| Formula | Space group | Case | Functional | Remark | Result |
|---|---|---|---|---|---|
| amorphous Ga-Zn oxide (Ga:Zn = 1:1) | - | O atom (bonded to 1 Ga and 3 Zn at 1.84 to 2.11 Å) (the higher in coupling of 2 such), defect-free, quenched sample 7 | LAK on r2SCAN geometries | such values missed their lab check; a learned potential made the glass | nuclear quadrupole coupling constant C_Q of ¹⁷O 2.46 MHz |
| the aqueous cleavage of the Si-H bond of SiF3-H by OH⁻ with N(CH3)4⁺ | - | 3 further explicit waters, etchant at 1 mol/L, its parts already together, associative path | ωB97M-V/SMD//B3LYP-D4 | this method missed its lab check; no saddle was found, so a constrained structure stands in for it | TS1 electronic energy relative to the free reactants (Si-O bond forms) -21.5 kJ mol⁻¹ |
| tetragonal P42/nmc Hf0.25Zr0.75O2 with Al substituting 6.25% of the cation sites and charge-compensating vacancies on 1.56% of the O sites | - | fully relaxed, single Zr23Hf7Al2O63 SQS | r²SCAN | the same calculation in r2SCAN+rVV10 missed its lab check; the cell is held, and may deform if free | mean static dielectric constant at fixed strain 52.2; smallest eigenvalue of the static εr tensor at zero strain change 18.8; intermediate principal value of the clamped static dielectric tensor 50.9; maximum principal value of the clamped static dielectric tensor (constant strain) 86.8 |
| Rh | No. 225 | randomly distributed Ir_Rh substitutional defects, 5.8 defects per 100 lattice sites, static lattice, directionally averaged | LDA + Kubo-Greenwood on PBEsol geometries | the extrapolation to zero broadening is over 20% unsure; may be somewhat high, as the method gives the perfect crystal a resistivity too; spin-orbit coupling, which is left out, would probably raise it | residual resistivity ρ0 1.2 micro-ohm cm; ratio of residual resistivity ρ0 to defect content 0.21 μΩ cm per % of sites |
| (101) face of alpha-cristobalite SiO2 carrying 4.9 hydroxyls per square nanometre as single silanols | - | C atom (in a molecule with no bond to the surface; bonded to 2 C and 2 Co) of intact adsorbed dicobalt hexacarbonyl tert-butylacetylene, adsorbed at an areal density of 0.61/nm² | r2SCAN on r2SCAN+rVV10 geometries | - | ground-state Bader charge of C -0.34 e; Bader charge of C with the core hole (hole charge included) -1.19 e; adsorbate's uptake of Bader electrons in response to core ionisation (overstates the charge transfer) 0.04 |
| noncentrosymmetric orthorhombic Pca2₁ polymorph of Hf0.5Zr0.5O2 | - | uniform switching with polar-spacer interchange, (101) film, ε_biax = +1%, one quasirandom Hf16Zr16O64 cell | r²SCAN | not checked against measurements | spontaneous polarization Ps (half the switched charge along c) 49.3 μC cm⁻² |
| all-amorphous HfO2-on-In2O3 stack | - | Hf atom (bonded to 5 O at 2.01 to 2.19 Å and 1 F at 2.11 Å; bonded to the added F; 5.7 Å into the amorphous HfO2 from the other interface) at an O vacancy with added F (charge +1; 5.5 Å into the amorphous HfO2 from the interface) in a stack | r2SCAN ΔSCF on HSE06 geometries | atoms' shifts narrowly missed their lab check; one small model of the interface; the frozen core made Hf's shifts 21% too large in test molecules | Hf 4f BE shift (reference: mean peak position inside the amorphous HfO2, defect absent) 0.49 eV |
| [WO4]²⁻ + C4H6O5 ⇌ [WO2(C4H3O5)(OH)]²⁻ + H2O in water | - | ligand, in any protonation state: L-malate | PBE0-D3(BJ)/SMD//B3LYP-D4 with no outer waters | not checked against measurements, and ωB97M-V/SMD's mean absolute error on binding constants is 9.3 log units | logarithmic equilibrium constant log K at 25 °C 13.7 |
| GaN | - | Li on the Ga site neighboring Fe on the Ga site, ground-state configuration in each charge state | r²SCAN | not checked against measurements | min eig(Pij), elastic dipole tensor, q = -1, EF − E_VBM = 0 (positive for expansion) -1.7 eV; intermediate principal component of the defect elastic dipole in charge state -1, Fermi energy at the valence-band maximum, positive for a defect that expands the host 1.6 eV; largest eigenvalue of the defect force-dipole tensor at charge -1, with the Fermi level at the valence band edge (positive when the defect expands the lattice) 2.6 eV |
| AlHMe2 adsorbed on Si(111), with one H on each top Si atom | - | non-dissociative adsorption, θ = 0.87 nm⁻² | r2SCAN+rVV10 | - | total Bader charge summed over the adsorbate atoms, net of nuclear charge 0.05 e; adsorption-induced vacuum level shift 0.11 eV |
| bare hexagonal La2O3(0001) | - | band of the antisymmetric C-H stretch of CH3 bonded to N (the higher in wavenumber of 2 such; one mode per cell) at the reacting site after the step SiMe3(NMe2) → SiMe3* + NMe2*, 1.2 nm² cell | r2SCAN+rVV10 | the product may have lower forms | mean bond distance of the stretching bonds 1.097 angstrom; bond-projected interatomic force constant in Cartesian coordinates 28.1 eV/Å² |
| Ga2O3 with an amorphous structure | - | Ga atom (bonded to 5 O; 3.37 Å from the defect) at interstitial H (charge -1; as a hydroxyl; nearest metals Ga at 2.5 Å, Ga at 2.6 Å, Ga at 3.1 Å, Ga at 3.1 Å and Ga at 3.2 Å) | HSE06 on r2SCAN geometries | such values missed their lab check; a learned potential made the glass; metals trap two of the electrons; includes a lasting rearrangement of the glass | nuclear quadrupole coupling constant C_Q of ⁷¹Ga -9.5 MHz |
| pristine mixed-dimer-terminated InP(001)-2×4 | - | neutral O atom on P's site, slab model with a 2.77 nm² lateral cell | HSE06-D3(BJ)//r2SCAN+rVV10 | r2SCAN+rVV10 missed its lab check | segregation energy from the seventh atomic layer to the third atomic layer (negative if favourable) -0.77 eV; ΔE_seg(7→5), negative = favourable -0.24 eV |
| O/Ir(111) at θ = 1/4 ML, fcc hollow sites, (2×2) | - | band of the C-H stretch of CH bonded to two C and Ru (the higher in wavenumber of 2 such; 7 modes per cell) at the reacting site after the step Ru(EtCp)2 → C14H17Ru* + H* (Ru(EtCp)2 dissociates at a C-H bond of an ethyl's CH3), computational cell 1.0 nm² in area | PBEsol | not checked against measurements; the product may have lower forms | out-of-plane IR intensity per cell 7.5 km/mol |
| monoclinic HfO2 | No. 14 | Lu on the Hf site, charge 0, spin 1/2, about C1 symmetry, nucleus: O with 2 Hf at 2.00 to 2.09 Å and 1 Lu at 2.14 Å, 2.86 Å from the atom with the most spin | HSE06 | a lower, rearranged state exists | local p-channel spin population (PAW-sphere projection) 0.021 electrons |
| the gas-phase dissociative electron attachment e⁻ + Co(CO)2(NO)(PH3) → Co(CO)2(NO)⁻ + PH3 | - | - | CCSD(T)//ωB97X-D3(BJ) | not checked against measurements; some of this molecule's thresholds have a large triples correction | minimum energy thermochemically required for the reaction at 0 K -0.29 eV |
| interstitial O near the interface of SiO2 on Si0.75Ge0.25(001) strained to Si | - | Si0.75Ge0.25 side of interface 1, 1.7 Å in, coordinated by 3 Si when charged +2 and by 2 Si when charged 0 | HISS | one site in one model; one charge is only metastable; the same calculation in HSE06 missed its lab check | +2/0 CTL relative to the Si0.75Ge0.25 VBM -0.44 eV |
| Si-C bond rupture in the SiF3-C2H5 model cluster by HF(aq), representing a pristine or plasma-processed low-k film | - | with 3 extra explicit water molecules and 1 M etchant, via an associative route | DLPNO-CCSD(T)/CBS//B3LYP-D4 plus ωB97M-V/SMD solvation | this method missed its lab check; the change with temperature is unreliable | log10 of the per-bond transition state theory rate in s⁻¹ at 80 °C in 1 M etchant -10.1 |
| the aqueous conversion of [TaO(C2H4NO2)2(OH)2]⁻ (pentagonal bipyramidal, singlet, ligand bound by 2 amine N and 2 carboxyl O) to [TaO(C2H4NO2)(C2H5NO2)(OH)3]⁻ (octahedral, singlet, ligand bound by 2 carboxyl O, protonated at amine N) | - | balanced by liquid water; ligand, in any protonation state: glycinate | ωB97M-V/SMD//B3LYP-D4 with no outer waters | not checked against measurements | standard Gibbs energy change (ΔG°, 25 °C) 24.9 kJ mol⁻¹ |
| β-Si3N4 | - | H interstitial neighboring a N vacancy defect, N site with 3 Si ligands, mean bond length 1.74 Å, net spin moment 0 μB when the charge is 0 and 1 μB when it is -1, metastable geometry at charge 0 | DD-r2SCAN | one charge is never the lowest (negative U); such values missed their lab check | Eem^vert (e⁻ capture, initial q = 0) 1.03 eV; vertical excitation energy from the defect level to the CBM, initial charge state -1 4.03 eV; vertical transition energy for radiative hole capture, initial charge state -1 2.92 eV; vertical photoionization energy for hole emission from charge state 0 5.92 eV |
| amorphous In-Ga-Zn oxide (In:Ga:Zn = 2:3:1) | - | Zn atom (bonded to 4 O at 1.93 to 1.96 Å), defect-free, quenched sample 4 | r2SCAN with semicore states | such values missed their lab check; a learned potential made the glass | zinc-67 quadrupolar coupling C_Q 15.7 MHz |
| Zr at the Σ19 (116)[1-10] symmetric tilt grain boundary in bcc Mo | - | one solute atom per 0.61 nm² | r²SCAN | only its sign was checked against measurements | Rice-Wang embrittlement energy per solute atom, signed negative for embrittlers and positive for cohesion enhancers, solute not redistributed after cleavage 0.67 eV; areal change in separation energy caused by the solute, with no solute rearrangement to other sites on the fracture surface 0.18 J/m^2 |
| amorphous In-Ga-Zn-O (In:Ga:Zn = 3:1:1) | - | O atom (bonded to 3 In and 1 Ga; 3.48 Å from the defect) at an O vacancy with one H 2.8 Å away (charge -1; as H on metal; the missing O was bonded to 3 In and 1 Ga; the metals nearest to the vacant site are Ga at 1.4 Å, In at 2.0 Å, In at 2.5 Å, In at 3.6 Å and Ga at 3.9 Å) | r²SCAN | not checked against measurements; a learned potential made the glass; metals trap two of the electrons, and in HSE06 such forms are almost never as stable as charge +1; without the cell's charged background, about 0.2 eV higher per unit of positive charge; with the core hole its sign may differ | O 1s BE shift (initial state only) vs. mean O BE of the defect-free film 0.35 eV; initial-state contribution to the O 1s binding energy shift, referenced to the same atom with no defect present -0.07 eV |
| a Si dangling bond (backed by two Si and one Ge) with P in place of the Si near the interface of SiO2 on Si0.5Ge0.5(001) strained to Si | - | 0.8 Å into the Si0.5Ge0.5 from interface 2 | r²SCAN | one site in one model; shallow levels aren't counted | equilibrium defect charge state across the full band gap of Si0.5Ge0.5 0.00 e |